First-principles data

When MnWBr5 (C2/m, No. 12) is calculated with r2SCAN+U+rVV10, the theoretical band gap is 3.35 eV.

When antiperovskite Ba3SnO (Pm-3m) is calculated with r2SCAN+rVV10, the theoretical band gap is 0.00 eV.